We ran HSEsol on orthorhombic MgCdSSe (1 0 0) (Pmn21, orthorhombic) (6.2 Å thin film) and found that its CBM depth below vacuum is 3.4 eV.

We ran DFT (r2SCAN) on a neutral Mg vacancy in MgLa2YN (P4/mmm) (30-atom cell) and found that its density of states N(E) averaged over approximately E_F ± 0.4 eV is 0.835 states/eV per atom.

When monoclinic Fe3Al4 (C2/m, monoclinic) is calculated with DFT (r2SCAN), the volume per atom is 13 Å^3/atom.

We ran DFT (PBEsol) on monoclinic Zn2SnSeS3 (Cm, monoclinic) and found that its electron effective mass is 0.17 m_0.